Ac2MnO2Se2 [P-1], V_O^{×} center, 28-site supercell | HSE06 (remark: doubtful: a label or description may not fit the structure that was computed) | mean outward shift of the defect site's first shell of neighbours: -0.103 Å
Pb3Sn2S4Se [Imm2], V_Sn^{×} center (site 2 of 2), supercell size: 30 atoms, reference: pure elements | LAK (remark: doubtful: it includes the strain energy of another functional's geometry) | formation energy: 0.46 eV
Sc4ZnN3 [P63/mmc], Fe substituting for Zn, 16.7% Fe | r2SCAN | density of states within about 0.4 eV of the Fermi level: 0.345 states/eV per atom | spin polarisation near the Fermi level: -24.79 % | net spin moment of the cell: 2.982 μB | largest spin moment on one atom: 2.988 μB
Sc2AsTe (11-20) surface [P63/mmc], 9.8 Å thick film | HSE12 | calculated band gap: 0.00 eV